{"formula": "Tl₃MnV₂F₉", "sg": "P3̄m1", "xc": "r2SCAN+U", "mean Bader basin volume (Tl) [Å³]": 25.2, "mean Bader basin volume (Mn) [Å³]": 9.6, "mean Bader basin volume (V) [Å³]": 10.0, "mean Bader basin volume (F) [Å³]": 13.1}
{"formula": "Sn₄S₅", "sg": "I4/m", "xc": "r2SCAN+rVV10", "mean Bader basin volume (Sn) [Å³]": 19.6, "mean Bader basin volume (S) [Å³]": 27.6}
{"formula": "TiNiPd₃", "sg": "C2/m", "xc": "r2SCAN", "mean Bader basin volume (Ti) [Å³]": 9.5, "mean Bader basin volume (Ni) [Å³]": 12.2, "mean Bader basin volume (Pd) [Å³]": 16.2}
{"formula": "Sb3O2S3", "sg": "I4/mmm", "xc": "r2SCAN+rVV10", "mean Bader basin volume (Sb) [Å³]": 18.3, "mean Bader basin volume (O) [Å³]": 11.6, "mean Bader basin volume (S) [Å³]": 24.4}
{"formula": "Tl₂Sn(PO₄)₂", "sg": "P3̄", "xc": "r2SCAN", "mean Bader basin volume (Tl) [Å³]": 31.3, "mean Bader basin volume (Sn) [Å³]": 9.5, "mean Bader basin volume (P) [Å³]": 2.8, "mean Bader basin volume (O) [Å³]": 15.3}
{"formula": "YScCuZn", "sg": "F-43m", "xc": "r2SCAN", "mean Bader basin volume (Y) [Å³]": 16.1, "mean Bader basin volume (Sc) [Å³]": 12.9, "mean Bader basin volume (Cu) [Å³]": 24.7, "mean Bader basin volume (Zn) [Å³]": 25.4}
{"formula": "Fe₃Sn₂Ge", "sg": "P6/mmm", "xc": "r2SCAN", "mean Bader basin volume (Fe) [Å³]": 12.6, "mean Bader basin volume (Sn) [Å³]": 22.2, "mean Bader basin volume (Ge) [Å³]": 21.7}
{"formula": "AuTaS₂", "sg": "P6̄m2", "xc": "r2SCAN", "mean Bader basin volume (Au) [Å³]": 23.1, "mean Bader basin volume (Ta) [Å³]": 13.2, "mean Bader basin volume (S) [Å³]": 19.0}
{"formula": "K2TlAsF6", "sg": "P1", "xc": "r2SCAN", "mean Bader basin volume (K) [Å³]": 20.7, "mean Bader basin volume (Tl) [Å³]": 32.5, "mean Bader basin volume (As) [Å³]": 15.1, "mean Bader basin volume (F) [Å³]": 16.6}
{"formula": "Zr2Pt2Al", "sg": "P4/mbm", "xc": "r2SCAN", "mean Bader basin volume (Zr) [Å³]": 13.4, "mean Bader basin volume (Pt) [Å³]": 25.7, "mean Bader basin volume (Al) [Å³]": 15.7}
{"formula": "V₃Fe₅", "sg": "Cmmm", "xc": "r2SCAN", "mean Bader basin volume (V) [Å³]": 10.5, "mean Bader basin volume (Fe) [Å³]": 13.4}
{"formula": "Ba₂Zn₆In", "sg": "P3̄m1", "xc": "r2SCAN", "mean Bader basin volume (Ba) [Å³]": 26.8, "mean Bader basin volume (Zn) [Å³]": 20.6, "mean Bader basin volume (In) [Å³]": 30.2}
{"formula": "Pd₂Ag₂Al", "sg": "I4/mmm", "xc": "r2SCAN", "mean Bader basin volume (Pd) [Å³]": 19.1, "mean Bader basin volume (Ag) [Å³]": 16.9, "mean Bader basin volume (Al) [Å³]": 5.6}
{"formula": "La₃RhAg", "sg": "Pnma", "xc": "r2SCAN", "mean Bader basin volume (La) [Å³]": 26.6, "mean Bader basin volume (Rh) [Å³]": 31.1, "mean Bader basin volume (Ag) [Å³]": 35.1}
{"formula": "NdRuSi₂", "sg": "P2₁/m", "xc": "r2SCAN", "mean Bader basin volume (Nd) [Å³]": 19.5, "mean Bader basin volume (Ru) [Å³]": 20.3, "mean Bader basin volume (Si) [Å³]": 17.1}
{"formula": "Y₅Os₄Si₁₄", "sg": "P2₁/c", "xc": "r2SCAN", "mean Bader basin volume (Y) [Å³]": 14.7, "mean Bader basin volume (Os) [Å³]": 22.0, "mean Bader basin volume (Si) [Å³]": 17.3}
{"formula": "HfZr2TiO", "sg": "P4/mmm", "xc": "r2SCAN", "mean Bader basin volume (Hf) [Å³]": 24.4, "mean Bader basin volume (Zr) [Å³]": 18.5, "mean Bader basin volume (Ti) [Å³]": 15.2, "mean Bader basin volume (O) [Å³]": 10.3}
{"formula": "ScZr₂NbZn₈", "sg": "R3m", "xc": "r2SCAN", "mean Bader basin volume (Sc) [Å³]": 12.1, "mean Bader basin volume (Zr) [Å³]": 16.5, "mean Bader basin volume (Nb) [Å³]": 18.9, "mean Bader basin volume (Zn) [Å³]": 16.1}
{"formula": "Mo₃Se₂S₄", "sg": "P3m1", "xc": "r2SCAN+rVV10", "mean Bader basin volume (Mo) [Å³]": 12.8, "mean Bader basin volume (Se) [Å³]": 24.3, "mean Bader basin volume (S) [Å³]": 22.0}
{"formula": "SnP2", "sg": "Pa-3", "xc": "r2SCAN", "mean Bader basin volume (Sn) [Å³]": 18.1, "mean Bader basin volume (P) [Å³]": 22.5}
{"formula": "CrGa₁₂Al₆", "sg": "P1̄", "xc": "r2SCAN", "mean Bader basin volume (Cr) [Å³]": 14.0, "mean Bader basin volume (Ga) [Å³]": 20.7, "mean Bader basin volume (Al) [Å³]": 12.9}
{"formula": "Y6RuS4", "sg": "Cmcm", "xc": "r2SCAN", "mean Bader basin volume (Y) [Å³]": 17.0, "mean Bader basin volume (Ru) [Å³]": 40.2, "mean Bader basin volume (S) [Å³]": 26.9}
{"formula": "YNb2B6", "sg": "P6/mmm", "xc": "r2SCAN", "mean Bader basin volume (Y) [Å³]": 11.6, "mean Bader basin volume (Nb) [Å³]": 12.4, "mean Bader basin volume (B) [Å³]": 8.9}
{"formula": "TaCuAu2", "sg": "P4mm", "xc": "r2SCAN", "mean Bader basin volume (Ta) [Å³]": 14.9, "mean Bader basin volume (Cu) [Å³]": 12.6, "mean Bader basin volume (Au) [Å³]": 18.4}
{"formula": "Ti₂RhAl", "sg": "F4̄3m", "xc": "r2SCAN", "mean Bader basin volume (Ti) [Å³]": 11.5, "mean Bader basin volume (Rh) [Å³]": 26.1, "mean Bader basin volume (Al) [Å³]": 11.5}
{"formula": "BaPdGa₃", "sg": "I4mm", "xc": "r2SCAN", "mean Bader basin volume (Ba) [Å³]": 25.4, "mean Bader basin volume (Pd) [Å³]": 23.8, "mean Bader basin volume (Ga) [Å³]": 20.1}
{"formula": "CsBa₂Cr₂H₁₁", "sg": "I4/mmm", "xc": "r2SCAN", "mean Bader basin volume (Cs) [Å³]": 40.1, "mean Bader basin volume (Ba) [Å³]": 26.7, "mean Bader basin volume (Cr) [Å³]": 11.7, "mean Bader basin volume (H) [Å³]": 11.7}
{"formula": "ErCuW₂O₈", "sg": "P1̄", "xc": "r2SCAN", "mean Bader basin volume (Er) [Å³]": 12.9, "mean Bader basin volume (Cu) [Å³]": 13.5, "mean Bader basin volume (W) [Å³]": 9.1, "mean Bader basin volume (O) [Å³]": 13.4}
{"formula": "Na2TlTiBr6", "sg": "P1", "xc": "r2SCAN+U+rVV10", "mean Bader basin volume (Na) [Å³]": 9.6, "mean Bader basin volume (Tl) [Å³]": 32.5, "mean Bader basin volume (Ti) [Å³]": 10.6, "mean Bader basin volume (Br) [Å³]": 39.7}
{"formula": "SrAl₂", "sg": "Imma", "xc": "r2SCAN", "mean Bader basin volume (Sr) [Å³]": 20.4, "mean Bader basin volume (Al) [Å³]": 27.4}
{"formula": "Na₅CeO₅", "sg": "C2/m", "xc": "r2SCAN", "mean Bader basin volume (Na) [Å³]": 9.0, "mean Bader basin volume (Ce) [Å³]": 15.7, "mean Bader basin volume (O) [Å³]": 19.0}
{"formula": "LaRhAl₆", "sg": "P4/mmm", "xc": "r2SCAN", "mean Bader basin volume (La) [Å³]": 23.5, "mean Bader basin volume (Rh) [Å³]": 35.3, "mean Bader basin volume (Al) [Å³]": 15.4}